Calculated properties

At the r²SCAN + SOC level, hole-type charge carriers in Pt<sub>2</sub>GeO<sub>6</sub> (space group C2/m, #12) shows a maximum power factor divided by relaxation time at 300 K of 15 ×10¹⁰ W/(m K² s), a maximum power factor divided by relaxation time at 600 K of 27 ×10¹⁰ W/(m K² s) and a maximum power factor divided by relaxation time at 900 K of 30 ×10¹⁰ W/(m K² s). At the r²SCAN + SOC level, hole-type charge carriers in ZnAg<sub>2</sub>SiS<sub>4</sub> (space group Pmn2<sub>1</sub>, #31) shows a maximum power factor divided by relaxation time at 300 K of 9.1 ×10¹⁰ W/(m K² s), a maximum power factor divided by relaxation time at 600 K of 22 ×10¹⁰ W/(m K² s) and a maximum power factor divided by relaxation time at 900 K of 30 ×10¹⁰ W/(m K² s). According to HSE06 + SOC, electrons in Cu2HgSnS4 (space group I-42m) has a peak τ-scaled power factor σS²/τ at 900 K under the constraint abs(S) ≥ 100 μV K⁻¹ of 6.7 ×10¹⁰ W/(m K² s). According to HSE06 + SOC, electrons in Cu2S (space group P43212) has a maximum power factor divided by relaxation time at 300 K of 8.0 ×10¹⁰ W/(m K² s), a maximum power factor divided by relaxation time at 600 K of 27 ×10¹⁰ W/(m K² s) and a maximum power factor divided by relaxation time at 900 K of 52 ×10¹⁰ W/(m K² s).